When a free-standing (101) film of 6 cation layers cut from tetragonal (P42/nmc) ZrO2 (indexed on a 3.6 × 3.6 × 5.2 Å cell, with 2 H2O taken up on each face, doped with 1 Al for Zr and 1 interstitial H per 45 Å² cell, dopants in the outermost cation layer) is calculated with r2SCAN+rVV10 (remark: not checked against measurements), the mean effective co-ordination number of aluminum is 4.8, the average Al–ligand distance in the first coordination shell is 1.856 angstrom, the average q_Bader(Al) is 2.51 e, the smallest Al-to-H distance r_min is 2.72 angstrom and the bond-vector change averaged over bonds far from the dopants is 0.01 angstrom.